DFT results

| crystal | system | theory | remark | log10(k_forward [s⁻¹]), ZPE included, at 125 °C | log10(k_forward [s⁻¹]), ZPE included, at 400 °C | zero-point-corrected log10 of the reverse reaction rate in s⁻¹ at 125 °C | zero-point-corrected log10 of the reverse reaction rate in s⁻¹ at 400 °C |
|---|---|---|---|---|---|---|---|
| Si dangling bond back-bonded to three O atoms near the interface of SiO2 on the polar (0001) and (000-1) faces of 4H-SiC | 4.6 Å into the amorphous SiO2 from interface 1, the Si face, (0001), of 4H-SiC against SiO2, total charge 0, reaction: Si-H + HF → Si-F + H2 | r2SCAN+rVV10 + transition-state theory with a kT/h prefactor | one path at one site in one model; not checked against measurements | -5.5 | 2.2 | -21.8 | -7.4 |